Computed values

| Formula | Space group | System | Functional | Volume per atom [A^3/atom] |
|---|---|---|---|---|
| Cu<sub>2</sub>InAlO<sub>4</sub> | C2/m | +1.6% uniaxial strain along [010] | LDA | 11.6 |
| Mg<sub>2</sub>PI | P3m1 | - | rSCAN | 30.6 |